DFT results

scalar-relativistic PBE0 gives an isolated pair of neutral Y and Ir atoms (lowest electronic state found, relative to the separate atoms) (remark: not checked against measurements; lacks spin-orbit coupling, which matters here) an interatomic potential at 1.1 Å of 137.9 eV, an interatomic potential at 1.2 Å of 83.03 eV, an interatomic potential at 1.3 Å of 48.90 eV, an interatomic potential at 1.4 Å of 27.48 eV, an interatomic potential at 1.5 Å of 14.06 eV and an interatomic potential at 1.6 Å of 5.750 eV.
r²SCAN+rVV10 gives oxygen-deficient, aluminum-doped ZrO₂ in the tetragonal P42/nmc structure (compensating vacancies on 3.12% of O sites, dopants on 12.5% of cation sites and filling one by one the adjacent cation layers stacked along b of the polar cell) (no external stress, supercell composition Zr₂₈Al₄O₆₂) a mean qB(Al) of 2.58 e, a mean qB(Zr) of 2.69 e and a mean qB(O) of -1.38 e.
HSE06 ΔSCF on r²SCAN+rVV10 geometries predicts that a Hf atom (in C5H5Hf; bonded to 5 C, and to 3 O of the surface) of the adsorbed product of the step O-H* + (O)2Hf(C5H5)(NMe2)* → (O)3Hf(C5H5)* + HNMe2 (earlier: HfCp(NMe2)3 binds at O-H and loses NMe2 as HNMe2, then the grafted group loses NMe2 as HNMe2 to another O-H) on OH-terminated m-HfO₂(1̄11) (terminal OH: 2.3 nm⁻², bridging OH: 2.3 nm⁻²) (θ = 0.76 nm⁻²) (remark: not checked against measurements; the product may have lower forms; less sure for a transition metal in a compound) has a binding-energy shift of the Hf 4f7/2 photoemission line relative to the Hf site bonded to 3 N and 5 C in the gas-phase HfCp(NMe2)3 precursor of 0.82 eV.
ωB97M-V with measured sublimation enthalpies predicts that the reaction MoH2Cp2(g) + 2 CH3CH(CH3)OH(g) → Mo(s) + 2 cyclo[CH2CH2CH2CHCH](g) + 2 CH3C(CH3)O(g) (remark: this method missed its lab check) has a ΔHr at 298 K of -1.35 eV.
HSE06 gives tetragonal (P42/nmc) ZrO2 with Al on 12.5% of the cation sites and compensating vacancies on 3.12% of the O sites (stress-free, one quasi-random Zr28Al4O62 cell) (remark: not checked against measurements; the tetragonal cell is distorted, and is tetragonal only on average) a calculated energy band gap (counting any defect levels) of 5.48 eV.
r²SCAN+rVV10 gives the etch step *OH + *OH → *O + H2O(g) (H2O forming from OH and a neighbouring OH; once the site has reacted with 2 HF) on tetragonal SrTiO₃(001) exposing a bare SrO surface plane (1.21 nm² slab cell) (remark: not checked against measurements; a better way to the gas may need less; the initial surface may have a lower form) a largest cumulative energy rise from any state to a later one on the reaction and desorption pathway of 2.00 eV.
transition-state theory on rev-vdW-DF2//r²SCAN+rVV10 predicts that bis(acetylacetonato)dicarbonylruthenium adsorbed on methylated a-SiO₂ (SiOCH model) with 2.8 Si-CH₃ and 1.4 OH per nm² (1.45 nm² supercell, gas pressure 10 Pa) (remark: not checked against measurements; one patch of a glass that a learned potential made; the slab may have a lower form) has a base-10 logarithm of the equilibrium fractional coverage of the intact adsorbate at 250 °C, without reactions of -7.4.
r²SCAN + a Boltzmann size-effect model gives Pd₂LaSi₂ (space group I4/mmm) (single-crystalline, (110) top surface, I ∥ [11̄1], specularity parameter p = 0 at all surfaces) (remark: not checked against measurements; its bulk resistivity comes from a calculation that missed its lab check) an electrical resistivity as a 5 nm thin film at 295 K of 22.6 micro-ohm cm, an electrical resistivity as a 10 nm thin film at 295 K of 18.5 micro-ohm cm and an electrical resistivity as a 20 nm thin film at 295 K of 16.4 micro-ohm cm.
PBEsol predicts that Mn2 cluster on Cu(111) (lowest-lying isomer found, unreacted with the support) (remark: the same calculation in r2SCAN+rVV10 missed its lab check) has a binding energy per atom relative to isolated adatoms (positive = bound) of 0.06 eV, a reaction energy for cluster(N) → cluster(N−1) + isolated adatom, all adsorbed of 0.11 eV and an Eb = (E_slab + n E_atom − E_cluster/slab)/n of 2.91 eV.
r²SCAN+rVV10 gives Hf/C co-doped Al₀.₇₅Sc₀.₂₅N (8.33% Hf on metal sites, 8.33% C on anion sites) constrained to the flat-layered hexagonal geometry (cell and ions relaxed to zero stress, single Al₃₂Sc₁₂Hf₄C₄N₄₄ SQS cell) a volume per cation site of 22.21 Å^3 and a c/a lattice parameter ratio of 1.264.
r²SCAN+rVV10 predicts that single Mn atom on free-standing monolayer 1H-WSe₂ with a V_WSe6 vacancy complex (one W and its six Se neighbours missing) (at its adsorption site) (remark: this method missed its lab check) has a normal distance to the central plane of the 2D layer of 0.00 Å.
RPBE//rev-vdW-DF2 predicts that the dissociation of SiI₂OCH(CH₂N(CH₃)₂)(CH₃)* into dmap* and SiI₂* on the Ni-terminated δ-Ni₂Si(100) surface (axes b < a < c) (dmap: 1-dimethylamino-2-propoxide) (remark: a lower path, on which other bonds change too, may exist) has a forward activation barrier from the adsorbed reactant of 1.28 eV.
ωB97X-D3(BJ) gives gaseous InCl(NEt2) (name: chloro(diethylamido)indium) a zero-point vibrational energy (ZPVE) of 3.743 eV.
RPBE//r²SCAN+rVV10 gives the etch step Cl2(g) → Cl (held as an anion, near the surface but with no covalent bond to it) + Cl (on the site's own Si and its neighbour Ge), with the surface's Si-Ge parted (the first reaction of Cl2 near the Si-Si back bond of (*Ge)(*GeCl)(*Si)SiCl) on Si₀.₅Ge₀.₅(100) 2×1 with a single Cl bonded to each dimer atom (1.22 nm² slab cell) (remark: r2SCAN+rVV10 missed its lab check on barriers; another bond may react more easily; one random arrangement of the alloy) an activation energy Ea, referenced to the adsorbed state of 1.00 eV, a transition-state energy relative to the separated reactants of 1.12 eV, a barrier height for the reverse reaction of 0.42 eV and an overall energy barrier (largest energy rise from any state to any later state) of 1.12 eV.
r2SCAN predicts that the 14 non-hydroxyl O atoms (those within 4 Å of the defect) at interstitial H (charge +1; as a hydroxyl; nearest metals Ga at 2.3 Å, In at 2.7 Å, In at 2.8 Å, Ga at 2.8 Å and In at 3.0 Å) in amorphous InGaZnO4 (remark: not checked against measurements; a learned potential made the glass; without the cell's charged background, about 0.2 eV higher per unit of positive charge) has a mean O 1s binding energy shift in the initial-state approximation, relative to the same atoms without the defect of 0.18 eV.
BEEF-vdW on rescaled rev-vdW-DF2 geometries gives Zn in place of one Rh atom 3.7 Å below the Rh(100) surface (remark: the same calculation in rev-vdW-DF2 missed its lab check on pure metals) a substitutional energy of Zn at the Rh site (μ_Zn and μ_Rh from the pure solids) of -0.42 eV.